formula  symmetry  case  functional  remark  result
GaTeSiAs  -  nanosheet  PBEsol+D3(BJ)  doubtful  E_vac − E_CBM 4.13 eV
PbZnSeTe  -  nanosheet, parallel-stacked bilayer, Se on top of Zn  r2SCAN+D3(BJ)  -  interlayer binding energy of the bilayer 0.259 J/m2
ZnCdTaN3  Cm  1 + 1 superlattice  DD-PBE0  -  calculated Eg 2.62 eV
cubic LaAu4Ag  F-43m  -  PBEsol  -  cell volume per atom 19.8 Å³/atom
trigonal dititanium carbide  P-3m1  -  HSE06  -  N(E) within ~0.4 eV of EF 0.514 states/eV per atom
orthorhombic HgGeBiSb  I212121  SL with (m, n) = (1, 1)  BLYP  doubtful: it includes the strain energy of another functional's geometry  ΔEf 0.10 eV per atom
rutile titania  P42/mnm  -  AM05  -  median energy of optical transitions 4.429 eV
tetragonal La2SeSF2  P4mm  SL with (m, n) = (1, 1)  SevenNet-l3i5 (machine-learned potential)  -  bulk modulus B 91 GPa